First-principles data

| formula | space group | theory | result |
|---|---|---|---|
| Sr5SnSi2 | I4/mcm | DFT-r2SCAN | imaginary part of the dielectric constant due to interband transitions at 0.5 eV 2.4; imaginary part of the dielectric constant due to interband transitions at 0.75 eV 6.3; imaginary part of the dielectric constant due to interband transitions at 1 eV 6.7; imaginary part of the dielectric constant due to interband transitions at 1.25 eV 7.4; imaginary part of the dielectric constant due to interband transitions at 1.5 eV 11; imaginary part of the dielectric constant due to interband transitions at 2 eV 16 |
| LaY2Ag2 | Cmcm | DFT-r2SCAN | imaginary part of the dielectric constant due to interband transitions at 3 eV 8.2; imaginary part of the dielectric constant due to interband transitions at 5 eV 5.0 |
| Ni5InAl4 | P4/mmm | DFT-r2SCAN | imaginary part of the dielectric constant due to interband transitions at 0.5 eV 16; imaginary part of the dielectric constant due to interband transitions at 0.75 eV 9.2; imaginary part of the dielectric constant due to interband transitions at 1 eV 5.6; imaginary part of the dielectric constant due to interband transitions at 1.25 eV 5.0; imaginary part of the dielectric constant due to interband transitions at 1.5 eV 5.0; imaginary part of the dielectric constant due to interband transitions at 2 eV 7.7 |
| TaMo3 | Imma | DFT-r2SCAN | imaginary part of the dielectric constant due to interband transitions at 3 eV 22; imaginary part of the dielectric constant due to interband transitions at 5 eV 20 |
| Pt7Ga | Fm-3m | DFT-r2SCAN | imaginary part of the dielectric constant due to interband transitions at 3 eV 11; imaginary part of the dielectric constant due to interband transitions at 5 eV 6.5 |
| ScMgAg4 | C2/m | DFT-r2SCAN | imaginary part of the dielectric constant due to interband transitions at 0.5 eV 37; imaginary part of the dielectric constant due to interband transitions at 0.75 eV 23; imaginary part of the dielectric constant due to interband transitions at 1 eV 31; imaginary part of the dielectric constant due to interband transitions at 1.25 eV 22; imaginary part of the dielectric constant due to interband transitions at 1.5 eV 17; imaginary part of the dielectric constant due to interband transitions at 2 eV 12 |
| Tb5Ge3C | P63/mcm | DFT-r2SCAN | imaginary part of the dielectric constant due to interband transitions at 0.5 eV 25; imaginary part of the dielectric constant due to interband transitions at 0.75 eV 17; imaginary part of the dielectric constant due to interband transitions at 1 eV 27; imaginary part of the dielectric constant due to interband transitions at 1.25 eV 23; imaginary part of the dielectric constant due to interband transitions at 1.5 eV 15; imaginary part of the dielectric constant due to interband transitions at 2 eV 13 |
| SrNbP | P4/nmm | r²SCAN+rVV10 | imaginary part of the dielectric constant due to interband transitions at 0.5 eV 36; imaginary part of the dielectric constant due to interband transitions at 0.75 eV 15; imaginary part of the dielectric constant due to interband transitions at 1 eV 11; imaginary part of the dielectric constant due to interband transitions at 1.25 eV 12; imaginary part of the dielectric constant due to interband transitions at 1.5 eV 10; imaginary part of the dielectric constant due to interband transitions at 2 eV 10 |
| TaCoAl2 | P4/mmm | DFT-r2SCAN | imaginary part of the dielectric constant due to interband transitions at 3 eV 13; imaginary part of the dielectric constant due to interband transitions at 5 eV 7.8 |
| LaSnSe | P4/nmm | r²SCAN+rVV10 | imaginary part of the dielectric constant due to interband transitions at 0.5 eV 4.8; imaginary part of the dielectric constant due to interband transitions at 0.75 eV 3.8; imaginary part of the dielectric constant due to interband transitions at 1 eV 4.5; imaginary part of the dielectric constant due to interband transitions at 1.25 eV 14; imaginary part of the dielectric constant due to interband transitions at 1.5 eV 5.6; imaginary part of the dielectric constant due to interband transitions at 2 eV 3.9 |
| La3Rh3Ga | Cmcm | DFT-r2SCAN | imaginary part of the dielectric constant due to interband transitions at 0.5 eV 100; imaginary part of the dielectric constant due to interband transitions at 0.75 eV 55; imaginary part of the dielectric constant due to interband transitions at 1 eV 37; imaginary part of the dielectric constant due to interband transitions at 1.25 eV 26; imaginary part of the dielectric constant due to interband transitions at 1.5 eV 20; imaginary part of the dielectric constant due to interband transitions at 2 eV 19 |
| Sr2Rh2Cd | Immm | DFT-r2SCAN | imaginary part of the dielectric constant due to interband transitions at 3 eV 11; imaginary part of the dielectric constant due to interband transitions at 5 eV 3.2 |